DFT results

Crystal, Case, Functional, Remark, Work function Φ of the uncoated substrate [eV]
bare Cu(111) surface, "ordered monolayer of the thiol C6H6S (R-SH → RS* + ½ H2, R = phenyl), 2-molecule cell, 4.55 molecules/nm²", optB88-vdW on rev-vdW-DF2 geometries, not checked against measurements; noisy by about 0.05 eV, 5.09